DFT results

Compound; Symmetry; System; Theory; ΔE_f [eV per atom]; experiment
V (vanadium metal); P4_132; spin-unpolarized; r2SCAN meta-GGA; 0.16; -
AlCo4GaU4; P4/m; -; r2SCAN meta-GGA; -0.16; -
FeIn2Te4; Cm; -; r2SCAN meta-GGA; -0.31; -
BBaO4Y; Pnma; -; r2SCAN meta-GGA; -3.29; -
IrO5V2; Pmn2_1; -; r2SCAN+U; -1.99; -
Ag2F4Sr; I4/mcm; -; r2SCAN+rVV10; -2.42; -
SnWSe5; P1; -; r2SCAN+rVV10; -0.42; -
In2Sb4SnZn; I-4; -; r2SCAN+rVV10; -0.14; -
Pb3(PO4)2; C2/c; -; r2SCANh; -2.06; formation enthalpy = -2594 kJ/mol (298.15 K)
CoFeNb2; R-3m; -; r2SCAN meta-GGA; -0.05; -
Al3Sb3Si4; C2; -; r2SCAN+rVV10; -0.02; -
Dy2MoO5; P4/m; -; r2SCAN meta-GGA; -3.27; -
Mo5N6; P6_3/mcm; -; r2SCAN meta-GGA; -0.47; -
N3TiV2; Immm; -; r2SCAN meta-GGA; -1.50; -
Au2O5Ru; P2_1/c; -; r2SCAN meta-GGA; -0.45; -
CaCoTe4Zn2; R-3m; -; r2SCAN meta-GGA; -0.56; -
Ca(BrO3)2; Fdd2; -; r2SCAN meta-GGA; -0.69; Ca(BrO3)2 (phase not stated): formation enthalpy = -171.8 kcal/mol
Ta3W; Immm; -; r2SCAN meta-GGA; -0.06; -
Al5AuSi4; Cmcm; -; r2SCAN meta-GGA; -0.07; -
Pb3S; P4/nmm; -; r2SCAN+rVV10; -0.32; -
AgBiSeTe; F-43m; -; r2SCAN+rVV10; -0.24; -
Ag3Mg3Sc4; P4/nmm; -; r2SCAN meta-GGA; -0.17; -
Al4Mg2SSe7; R3m; -; r2SCAN meta-GGA; -1.17; -
B8Fe6Nb7; P6/m; -; r2SCAN meta-GGA; -0.54; -